First-principles data

Q: What does PBEsol give for C54 Si2Ti in Fddd, No. 70?
A: The density of states within about 0.2 eV of the Fermi energy is 0.378 states/eV per atom.

Q: What does LDA give for tetragonal Br2ClCsPb in P4/mmm, No. 123 (remark: without LO-TO splitting)?
A: The highest-frequency Γ mode without LO–TO splitting is 149 cm-1.

Task: estimate the PBE+D4 result for rhombohedral BiIn2SbTe6 in R3m, No. 160 ((001) in-plane biaxial strain of +2%, no out-of-plane cell relaxation) (remark: doubtful: the gap is so narrow that the bands may be crossed or inverted).
Answer: calculated band gap Eg 0.1 eV

Experiment gives Co0.75Se (alloy) a formation enthalpy of -54.5 kJ/mol (298.15 K, recalculated from high-temperature measurements).
Q: What does MACE-MPA-0 (machine-learned potential) give for bornhardtite (Co3Se4)?
A: The enthalpy of formation is -0.3 eV/atom.

Q: What does GW (G0W0 from PBE) give for tetragonal PbTiO3 in P4mm (on the lattice of BaTiO3)?
A: The calculated minimum direct energy gap is 3.594 eV.

Measurements on ClK (Fm-3m) find a melting point of 1045 K (cubic).
Q: What does r2SCAN give for ClK?
A: The melting point is 971.8 K.

Q: What does PBE give for tetragonal Co4In2K in I4/mcm, No. 140?
A: The average volume per atom is 19 Å³/atom.

Q: What does GFN1-xTB (tight binding) give for hexagonal BN in P-6m2, No. 187?
A: The lowest optical phonon frequency at Γ (imaginary shown as negative) is 10.15 cm-1.

Q: What does PBEsol give for orthorhombic BiNbO6Pb2 in Pmm2, No. 25 (lattice fixed to that of Ba2BiNbO6)?
A: The avg. NN distance rNN is 2.080 Å and the Pb-site bond length averaged over the 8 nearest neighbours is 2.795 Å.

Task: estimate the r2SCAN result for orthorhombic Al2NbO8Ta in Pnc2, No. 30 (+0.75% (100) biaxial strain) (remark: doubtful).
Answer: average electron effective mass 1.12 m₀

Task: estimate the PET-OMat-S (machine-learned potential) result for YAl3Ga2N6 in P3m1 (-1.2% biaxial strain in the (0001) plane).
Answer: strain energy per atom 4.667 meV atom⁻¹ and average of the two in-plane principal stresses (tension taken as positive) -6.346 GPa

Task: estimate the PET-OMAD-S (machine-learned potential) result for TiMo7 in C2/m (-2% uniaxial strain along [001]).
Answer: average volume per atom 15 Å³/atom